compound	space group	system	method	result	lab value
protactinium oxytribromide	C2/m, No. 12	-	r2SCAN+rVV10	density ρ 5.62 g/cm^3; ΔE vs. competing phases -34 meV atom⁻¹; cohesive energy (E_coh) 5.10 eV atom⁻¹	-
niobium pentoxide	P21212, No. 18	-	r²SCAN	density ρ 5.07 g/cm^3; ΔE vs. competing phases 36 meV atom⁻¹; cohesive energy (E_coh) 6.72 eV atom⁻¹	Nb2O5 (phase not stated): density = 4.55 g/cm³, cohesive energy = 6.79 eV per atom
Ti-Ta-Al compound TiTaAl2	Pmmn, No. 59	-	r²SCAN	density ρ 7.23 g/cm^3; ΔE vs. competing phases 92 meV atom⁻¹; cohesive energy (E_coh) 5.27 eV atom⁻¹; DOS(E_F) 0.61 per eV per atom	-
Zn2SiO4	R-3	-	r²SCAN	density ρ 4.25 g/cm^3; ΔE vs. competing phases -33 meV atom⁻¹; cohesive energy (E_coh) 4.95 eV atom⁻¹	density = 4 g/cm³ (willemite, specific gravity of mineral)
Ba-Ir compound BaIr2	P4132, No. 213	-	r²SCAN	density ρ 11.30 g/cm^3; ΔE vs. competing phases -153 meV atom⁻¹; cohesive energy (E_coh) 5.79 eV atom⁻¹; DOS(E_F) 0.55 per eV per atom	-
vanadium monosulfide	Pmmn, No. 59	-	r²SCAN	density ρ 4.33 g/cm^3; ΔE vs. competing phases 110 meV atom⁻¹; cohesive energy (E_coh) 5.02 eV atom⁻¹	VS (phase not stated): density = 4.89 g/cm³
CsDySeS	R3m, No. 160	-	r2SCAN+rVV10	density ρ 5.61 g/cm^3; ΔE vs. competing phases 8 meV atom⁻¹	-
KBa3Cu3P3 (potassium barium copper phosphide)	R3m, No. 160	-	r2SCAN+rVV10	density ρ 4.52 g/cm^3; ΔE vs. competing phases 91 meV atom⁻¹; cohesive energy (E_coh) 3.78 eV atom⁻¹; DOS(E_F) 0.29 per eV per atom	-
MnNiRh2Ga2	Immm	-	r²SCAN	density ρ 9.61 g/cm^3; ΔE vs. competing phases 33 meV atom⁻¹; cohesive energy (E_coh) 4.66 eV atom⁻¹; DOS(E_F) 0.33 per eV per atom	-
Na2CaCu2Si2Se6	C2	-	r2SCAN+rVV10	density ρ 4.06 g/cm^3; ΔE vs. competing phases 43 meV atom⁻¹; cohesive energy (E_coh) 3.88 eV atom⁻¹	-
KTh2Te2Se	P-3m1, No. 164	-	r²SCAN	density ρ 7.02 g/cm^3; ΔE vs. competing phases -32 meV atom⁻¹; cohesive energy (E_coh) 4.87 eV atom⁻¹; DOS(E_F) 0.47 per eV per atom	-
LaBiOS2	P21/m, No. 11	-	r2SCAN+D4	density ρ 6.18 g/cm^3	-
Sn9Sb6OSe2	P1, No. 1	-	r²SCAN	density ρ 5.98 g/cm^3; ΔE vs. competing phases 118 meV atom⁻¹; cohesive energy (E_coh) 3.07 eV atom⁻¹; DOS(E_F) 0.22 per eV per atom	-
Mn2ScSbO6	R3, No. 146	-	r2SCAN+U	density ρ 5.32 g/cm^3	-
La5O2NS4	C2/m, No. 12	-	r²SCAN	density ρ 5.41 g/cm^3; ΔE vs. competing phases 3 meV atom⁻¹; cohesive energy (E_coh) 6.30 eV atom⁻¹	-
NaNb6Ge6Sb6	P4/nmm, No. 129	-	r2SCAN+rVV10	density ρ 7.79 g/cm^3; ΔE vs. competing phases 37 meV atom⁻¹; cohesive energy (E_coh) 4.75 eV atom⁻¹; DOS(E_F) 0.30 per eV per atom	-
Hf2ZnGa3	Cmmm	-	r²SCAN	density ρ 10.28 g/cm^3; ΔE vs. competing phases 45 meV atom⁻¹; cohesive energy (E_coh) 4.24 eV atom⁻¹; DOS(E_F) 0.43 per eV per atom	-
Rb3Ac2AuS4	P2/m	-	r²SCAN	density ρ 4.96 g/cm^3; ΔE vs. competing phases 19 meV atom⁻¹; cohesive energy (E_coh) 4.24 eV atom⁻¹	-
K2Nb4WO9 (potassium niobium tungsten oxide)	P4mm, No. 99	-	r²SCAN	density ρ 6.35 g/cm^3; ΔE vs. competing phases 110 meV atom⁻¹; cohesive energy (E_coh) 6.25 eV atom⁻¹; DOS(E_F) 0.23 per eV per atom	-
Ni9CdInSnN3	P3m1, No. 156	-	r²SCAN	density ρ 8.99 g/cm^3; ΔE vs. competing phases 10 meV atom⁻¹; cohesive energy (E_coh) 4.30 eV atom⁻¹; DOS(E_F) 0.34 per eV per atom	-
Ta-Os compound Ta3Os	Pm-3n, No. 223	-	r²SCAN	density ρ 17.94 g/cm^3; ΔE vs. competing phases -68 meV atom⁻¹; cohesive energy (E_coh) 8.37 eV atom⁻¹; DOS(E_F) 0.60 per eV per atom	-
rutile NbO2	P42/mnm	-	r²SCAN	density ρ 5.87 g/cm^3; ΔE vs. competing phases 51 meV atom⁻¹; cohesive energy (E_coh) 6.78 eV atom⁻¹; DOS(E_F) 0.48 per eV per atom	density = 5.9 g/cm³ (rutile type); NbO2 (tetragonal, I41/a): cohesive energy = 6.9272 eV per atom (0 K)
Ti16Ta16CuC15N16	R3m, No. 160	without spin polarization	r²SCAN	density ρ 10.17 g/cm^3; cohesive energy (E_coh) 7.37 eV atom⁻¹; DOS(E_F) 0.358 per eV per atom	-
Tl2Ru2O7	Fd-3m	-	r²SCAN	density ρ 9.00 g/cm^3; ΔE vs. competing phases -6 meV atom⁻¹; cohesive energy (E_coh) 4.37 eV atom⁻¹	-
LiCuTe (lithium copper telluride)	F-43m, No. 216	-	r2SCAN+rVV10	density ρ 5.90 g/cm^3; ΔE vs. competing phases 15 meV atom⁻¹; cohesive energy (E_coh) 3.36 eV atom⁻¹	-
Hg2PdAu2F18 (mercury palladium gold fluoride)	P-3, No. 147	-	r2SCAN+rVV10	density ρ 6.53 g/cm^3; ΔE vs. competing phases 16 meV atom⁻¹; cohesive energy (E_coh) 2.59 eV atom⁻¹	-
K4Hf3Ti9N16	P1	-	r²SCAN	density ρ 5.94 g/cm^3; ΔE vs. competing phases 46 meV atom⁻¹; cohesive energy (E_coh) 5.97 eV atom⁻¹	-
Y3Pt2Ge3	Cmcm	-	r²SCAN	density ρ 8.90 g/cm^3; ΔE vs. competing phases -3 meV atom⁻¹; cohesive energy (E_coh) 5.59 eV atom⁻¹; DOS(E_F) 0.24 per eV per atom	-
Mg10In2O13 (magnesium indium oxide)	P-1, No. 2	without spin polarization	r²SCAN	density ρ 4.44 g/cm^3; cohesive energy (E_coh) 5.05 eV atom⁻¹	-
pyrochlore yttrium pyrogermanate	-	-	PBEsol	density ρ 5.94 g/cm^3; ΔE vs. competing phases -58 meV atom⁻¹	-
CsMg3PTe2	P42/mmc, No. 131	-	r²SCAN	density ρ 3.52 g/cm^3; ΔE vs. competing phases 124 meV atom⁻¹; cohesive energy (E_coh) 2.93 eV atom⁻¹	-
Sr7CuPd8F48 (strontium copper palladium fluoride)	P-1, No. 2	-	r²SCAN	density ρ 4.28 g/cm^3; ΔE vs. competing phases 41 meV atom⁻¹; cohesive energy (E_coh) 3.82 eV atom⁻¹	-